First-principles data

1. LiAc(SO4)2 (No. 164): r2SCAN O 2p orbital occupancy per atom 4.8, O 2p-band center vs. VBM (occupied states) -2.91 eV
2. sodium mercury scandium bromide (NaHgScBr6) (No. 163): r2SCAN+rVV10 Hg 5d orbital occupancy per atom 10, Hg 5d-band center vs. VBM (occupied states) -5.41 eV, Sc 3d orbital occupancy per atom 1.5, Br 4p orbital occupancy per atom 5.5, Br 4p-band center vs. VBM (occupied states) -1.48 eV